[HISS] Cl-decorated O vacancy near the interface of amorphous La2O3 on amorphous SiO2, 1.8 angstroms inside the La2O3 (amorphous) from interface 1 (remark: one site in one model; the defect moves or rebonds away from this site; a lower structure may be missing; includes a wider rearrangement of the stack; not checked against measurements): energy gain on capture of a free Cl atom (positive if bound), Fermi level at the a-La2O3 valence band maximum = 0.65 eV, binding energy of Cl relative to a free Cl atom (positive if bound), Fermi level at midgap of amorphous La2O3 = 3.33 eV
[HSE06] Ge dangling bond (backed by three O) with added Cl near the interface of nitrided GeO2 on Ge(001), 5.1 angstroms inside the GeO2 (amorphous) from interface 1 (remark: one site in one model; the site was built around H, so may be tight; a lower structure may be missing; not checked against measurements): binding energy E_b referenced to an isolated Cl atom, positive for a bound state, with the defect charge unchanged at 0 = 3.67 eV, Cl detachment energy to a free atom (electron chemical potential at the Ge conduction band bottom, positive if bound) = 3.42 eV
[r2SCAN] near-interfacial V_N (Cl added) in Si3N4/Si(001), distance from interface 1 into the Si: 0.1 Å (remark: one site in one model; not checked against measurements): binding energy E_b referenced to an isolated Cl atom, positive for a bound state, with the defect charge unchanged at +1 = 3.53 eV, binding energy E_b referenced to an isolated Cl atom, positive for a bound state, with the defect charge unchanged at -1 = 2.67 eV
[HSE06] C dangling bond (backed by three Si, a C adatom over a second-layer C) with added Cl near the interface of SiO2 on the polar faces of 4H-SiC, d = 0.4 Å into a-SiO2 from interface 1, 4H-SiC(0001) Si face / a-SiO2 (remark: one site in one model; the site was built around H, so may be tight; a lower structure may be missing; not checked against measurements): binding energy E_b referenced to an isolated Cl atom, positive for a bound state, with the defect charge unchanged at 0 = 2.85 eV, BE w.r.t. free Cl atom (positive = bound, midgap E_F in 4H-SiC) = 1.94 eV, Cl binding energy E_b (free-atom reference, positive if bound, E_F at the 4H-SiC CBM) = 2.85 eV
[HSE06+D3(BJ)] near-interface V_O–Cl defect in an a-HfO2/ML MoS2 stack, 1.1 angstroms inside the HfO2 (amorphous) from interface 1 (remark: one site in one model; the defect moves or rebonds away from this site; a lower structure may be missing; not checked against measurements): E_bind (free Cl atom reference, >0 = bound), E_F = E_VBM of single-layer MoS2 = 1.26 eV, E_b (>0 bound, free Cl atom reference) at midgap E_F in ML MoS2 = 2.32 eV, ΔE_b (positive if bound) vs. a free Cl atom, E_F = E_c of monolayer MoS2 = 3.38 eV